Task: estimate the r2SCAN+rVV10 result for indium-doped GaN, hexagonal BN-like polymorph with planarity enforced, 41.7% cation-site doping (cell and ions relaxed to zero stress, single Ga28In20N48 SQS cell).
Answer: effective coordination number of Ga 3.5, mean bond length of Ga 1.962 Å, effective coordination number of In 4.2, mean bond length of In 2.164 Å, effective coordination number of N 3.5 and mean bond length of N 2.026 Å

Q: What does r2SCAN+rVV10 give for wurtzite GaN with Y on 16.7% of the cation sites ((0001) film at +1% biaxial strain, one quasi-random Ga40Y8N48 cell)?
A: The effective coordination number of Ga is 4.0, the mean bond length of Ga is 1.967 Å, the effective coordination number of Y is 4.0, the mean bond length of Y is 2.225 Å, the effective coordination number of N is 3.8 and the mean bond length of N is 1.987 Å.